DFT results

With optB88-vdW//rev-vdW-DF2, we obtain for Ir(211) with adsorbed CCHCHCCCHC (remark: the same calculation in rev-vdW-DF2 missed its lab check) a formation energy referenced to gas-phase CH4 and H2 of 7.65 eV.
Calculations on Mo(111) with adsorbed MoO2(CH3)Br with rev-vdW-DF2 (remark: this method missed its lab check) yield an energy of formation from Mo(s), HBr(g), CH4(g), H2O(g) and H2(g) of -4.96 eV.
Calculations on an interstitial O2 molecule in amorphous In-Ga-Zn oxide (In:Ga:Zn = 2:1:1) (at a site beside a void where it rests at charge 0 as a triplet O2 molecule, with O bonded to no metal, and O bonded to Zn at 2.49 Å, Fermi level at the conduction band minimum, against O2 gas) with HSE06 (remark: a learned potential made the glass; not checked against measurements, and a related check on crystals missed; without dispersion; one site in one model) yield an E_form, charge state 0 of 1.28 eV and an E_form, charge state -1 of 0.87 eV.
With DD-PBE0, we obtain for interstitial oxygen in amorphous indium gallium oxide (In:Ga = 1:2) (at a site where it rests at charge 0 as a peroxide ion, with O bonded to Ga at 1.83 Å, In at 2.26 Å, and O bonded to In at 2.14 Å, In at 2.45 Å, Fermi level at the conduction band minimum, against ½O2) (remark: a learned potential made the glass; not checked against measurements, and a related check on crystals missed; a single hole may be bound too weakly; one site in one model; includes a lasting rearrangement of the glass) an E_form, charge state -1 of -0.30 eV.